Calculated properties

crystal	symmetry	system	functional	result
tetragonal HfSiO4	I41/amd, No. 141	B substituting for Si (BSi), charge 0, spin 1/2, about Cs symmetry, nucleus: Hf with 8 O at 2.06 to 2.30 Å, 2.3 Å from the atom with the most spin	HSE06 hybrid DFT	spin density integrated over the atom's Voronoi cell -0.007 electrons; l = 1 component of the spin population in the atom's PAW sphere -0.001 electrons; N_d↑ − N_d↓ in the atom's PAW sphere -0.006 electrons
diamond cubic Si	-	C–C complex (C_i–C_i), charge -1, spin 1/2, about Cs symmetry, nucleus: Si with 2 C at 1.78 to 1.86 Å and 3 Si at 2.32 to 2.48 Å, 1.86 Å from the atom with the most spin, mean of 2 alike	HSE06 hybrid DFT	spin density integrated over the atom's Voronoi cell 0.012 electrons; spin-up minus spin-down s occupation in the atom's PAW sphere -0.003 electrons; l = 1 component of the spin population in the atom's PAW sphere -0.011 electrons; N_d↑ − N_d↓ in the atom's PAW sphere 0.012 electrons